compound & case & theory & remark & electron barrier (interface that the polarization points away from) [eV] & electron barrier (interface that the polarization points toward) [eV] & hole barrier (interface that the polarization points away from) [eV] & hole barrier (interface that the polarization points toward) [eV] \\
\hline
t-BaTiO3(001) (space group P4mm) between Ir-terminated IrAl(001) electrodes in short circuit & 16 cation planes thick, ending in TiO2 below and BaO above, CsCl-type IrAl strained to fit the film, abrupt single-domain model, polarized away from the top interface & PBEsol with a finer k-mesh on r2SCAN+rVV10 geometries & the same calculation in HSE06 missed its lab check; the electrode is strained by up to 6.2%; carriers spilled into the film in r2SCAN+rVV10, so barriers and fields reflect a pinned band edge, not the interface & -0.17 & -0.09 & 1.99 & 1.91 \\
wurtzite-phase Al0.67Sc0.33N (0001) layer between two grounded V-terminated VN (111) contacts & 8 cation planes thick, ordered alloy with zigzag chains of the rarer cation, rock-salt VN strained to fit the film, abrupt single-domain model & PBEsol with a finer k-mesh on r2SCAN+rVV10 geometries & the same calculation in HSE06 missed its lab check; an electrode reconstructed & 0.58 & 1.28 & 2.26 & 1.55 \\